First-principles data

formula; system; method; remark; peak total electron-impact ionisation cross-section [Å²]; energy of the electron-impact ionisation cross-section maximum [eV]
gaseous IrCl2(NH2); name: amidodichloroiridium; binary-encounter-Bethe (BEB) theory on Hartree-Fock orbitals with an ωB97M-V threshold; "not checked against measurements; Hartree-Fock's electronic state may differ from DFT's"; 14.1; 75
gaseous Ir(allyl); name: (allyl)iridium; binary-encounter-Bethe (BEB) theory on Hartree-Fock orbitals with an ωB97M-V threshold; "not checked against measurements; Hartree-Fock's electronic state may differ from DFT's"; 15.8; 68
gaseous GaMe2(hfac); name: (hexafluoroacetylacetonato)dimethylgallium; binary-encounter-Bethe (BEB) theory on Hartree-Fock orbitals with an ωB97M-V threshold; not checked against measurements; 22.8; 101
gaseous FeS2; name: iron disulfide; binary-encounter-Bethe (BEB) theory on Hartree-Fock orbitals with an ωB97M-V threshold; "not checked against measurements; its ionization threshold is unsure; Hartree-Fock's electronic state may differ from DFT's; a ground state's spin is unsure; spin-contaminated"; 10.3; 63
gaseous B(CF3)3; name: tris(trifluoromethyl)borane; binary-encounter-Bethe (BEB) theory on Hartree-Fock orbitals with an ωB97M-V threshold; "not checked against measurements; its ionization threshold is unsure"; 13.4; 126
gaseous RhF2(NH2); name: amidodifluororhodium; binary-encounter-Bethe (BEB) theory on Hartree-Fock orbitals with an ωB97M-V threshold; "not checked against measurements; Hartree-Fock's electronic state may differ from DFT's; a ground state's spin is unsure"; 8.91; 102
gaseous Au(C2H4); name: (ethylene)gold; binary-encounter-Bethe (BEB) theory on Hartree-Fock orbitals with an ωB97M-V threshold; "not checked against measurements; Hartree-Fock's electronic state may differ from DFT's"; 11.4; 72
gaseous Sn(NH2)3; name: triamidotin; binary-encounter-Bethe (BEB) theory on Hartree-Fock orbitals with an ωB97M-V threshold; not checked against measurements; 11.6; 72
gaseous MoO(Me-amd); name: (N,N'-dimethylacetamidinato)oxomolybdenum; binary-encounter-Bethe (BEB) theory on Hartree-Fock orbitals with an ωB97M-V threshold; "not checked against measurements; Hartree-Fock's electronic state may differ from DFT's"; 19.3; 80
gaseous BMe(OMe)2; name: dimethoxy(methyl)borane; binary-encounter-Bethe (BEB) theory on Hartree-Fock orbitals with an ωB97M-V threshold; not checked against measurements; 12.8; 84
gaseous InF2Br; name: bromodifluoroindium; binary-encounter-Bethe (BEB) theory on Hartree-Fock orbitals with an ωB97M-V threshold; not checked against measurements; 8.76; 90
gaseous ScMe2(OH); name: hydroxodimethylscandium; binary-encounter-Bethe (BEB) theory on Hartree-Fock orbitals with an ωB97M-V threshold; "not checked against measurements; Hartree-Fock's electronic state may differ from DFT's"; 11.9; 74